crystal, system, method, remark, shortest P–In bond length [Å], largest bond length d(P–In) [Å], P(surface)-Zn(adsorbate) bond distance [Å]
pristine InP (110) facet, "surface P atom (bonded to 3 In, and to Zn of the adsorbate; 0.3 Å below the adsorbate-free surface's top heavy atom) beside the adsorbed product of the step ZnEt2 → ZnEt* + Et*, coverage 0.68 per nm²", r²SCAN+rVV10, the product may have lower forms, 2.52, 2.70, 2.24